Computed values

Crystal	Space group	System	Method	Remark	Nearest-neighbour distance dNN of V (neighbour: Si), charge +1 [Å]	Distance of the V atom from the lattice site, charge +1 [Å]	Nearest-neighbour distance dNN of V (neighbour: Si), charge -1 [Å]	Distance of the V atom from the lattice site, charge -1 [Å]
zinc-blende GeSi	F-43m, no. 216	vanadium at the Ge position	HSE06	this charge state isn't settled	2.46	0.46	2.41	0.12